DFT results

CuGe12Si16P3 (P1, no. 1)
functional: r²SCAN
electrons per atom (filled shells, Si 3p): 2.7
band centre from the valence band top (filled shells, Si 3p): -4.23 eV
electrons per atom (filled shells, P 3p): 3.5
band centre from the valence band top (filled shells, P 3p): -4.88 eV

FePTe (P2_1/c, no. 14)
functional: r²SCAN
electrons per atom (filled shells, Te 5p): 4.0
band centre from the valence band top (filled shells, Te 5p): -3.64 eV

Sc4GeAs2S (P2/m, no. 10)
functional: r²SCAN
electrons per atom (filled shells, Sc 3d): 1.8
band centre from the Fermi level (filled shells, Sc 3d): -2.54 eV
electrons per atom (filled shells, Ge 4s): 1.5
band centre from the Fermi level (filled shells, Ge 4s): -8.22 eV
electrons per atom (filled shells, Ge 4p): 3.3
band centre from the Fermi level (filled shells, Ge 4p): -1.68 eV

CsMo2O3(PO4)2 (P2_1/c, no. 14)
functional: r²SCAN+U
electrons per atom (filled shells, O 2p): 4.9
band centre from the valence band top (filled shells, O 2p): -3.80 eV

Ba4NpZr3O12 (Im-3m, no. 229)
functional: r²SCAN+U
electrons per atom (filled shells, Ba 5p): 5.9
band centre from the valence band top (filled shells, Ba 5p): -12.55 eV
electrons per atom (filled shells, Np 6d): 1.5
band centre from the valence band top (filled shells, Np 6d): -4.30 eV
electrons per atom (filled shells, Np 5f): 3.8
band centre from the valence band top (filled shells, Np 5f): -0.90 eV

Hf2ZrNiPd3As4 (Pm)
functional: r²SCAN
electrons per atom (filled shells, Pd 4d): 9.2
band centre from the Fermi level (filled shells, Pd 4d): -3.93 eV
electrons per atom (filled shells, As 4s): 1.5
band centre from the Fermi level (filled shells, As 4s): -12.16 eV
electrons per atom (filled shells, As 4p): 3.7
band centre from the Fermi level (filled shells, As 4p): -4.29 eV

LaPdAl11 (C2/m, no. 12)
functional: r²SCAN
electrons per atom (filled shells, Al 3p): 2.1
band centre from the Fermi level (filled shells, Al 3p): -4.25 eV

BaLa5Sn3 (P6_3/mcm, no. 193)
functional: r²SCAN
electrons per atom (filled shells, Sn 5s): 1.4
band centre from the Fermi level (filled shells, Sn 5s): -7.05 eV
electrons per atom (filled shells, Sn 5p): 3.1
band centre from the Fermi level (filled shells, Sn 5p): -1.78 eV